Computed values

With PET-MAD-S 1.6 (machine-learned potential), we obtain for SrLi4P2 [R-3m] a volume of 17.9 Å³ per atom.

Calculations on AgSbF6 [No. 148] (at a pressure of 12 GPa) with PBEsol+D3(BJ) yield a computed smallest valence-to-conduction band gap at the same k-point of 0.759 eV.

Calculations on LaNiIn2Si [Imm2] with WC yield a computed E_gap of 0.00 eV.

With PET-OMAD-S (machine-learned potential), we obtain for GaMo2C [No. 187] a bulk modulus B of 213 GPa.

With MACE-MPA-0 (machine-learned potential), we obtain for MgCu2GeTe4 [I-42m] (+4.5% biaxial strain in the (001) plane, other dimensions held) (remark: without LO-TO splitting) a highest phonon wavenumber at q = 0 (without LO–TO splitting) of 200 cm^-1.

Calculations on Cr2Co [Fd-3m] (-1% biaxial strain in the (111) plane) with GGA-PBEsol yield an E(ε) − E(0) of 2.919 meV per atom and an average in-plane stress (σxx + σyy)/2 (tensile > 0) of -4.178 GPa.

With rVV10, we obtain for H2InBr5 [No. 1] a directional harmonic mean hole mass ⟨1/mh*⟩⁻¹ of 1.012 mₑ, a G_Hill of 5.15 GPa, a Young's modulus E in the Hill approximation of 13.20 GPa and a Hill-averaged Poisson ratio of 0.282.

Calculations on Al4Ga2PdLa [No. 123] with optB86b-vdW yield a heat of formation of -0.63 eV per atom.

With GGA-PBEsol, we obtain for Hg4SSe2Te [No. 115] a heat of formation of -0.18 eV per atom.

Calculations on Al2ZnPt5 [No. 65] with SevenNet-l3i5 (machine-learned potential) yield a bulk modulus B of 205 GPa.

Calculations on ScCrCu2O4 [No. 12] with r²SCAN yield a transverse elastic wave velocity in the polycrystal of 3.281 km s⁻¹ and a ΘD (elastic) of 482.2 K.

With mBJ, we obtain for AlZn2NaTe4 [No. 121] a directional harmonic mean hole mass ⟨1/mh*⟩⁻¹ of 0.504 mₑ.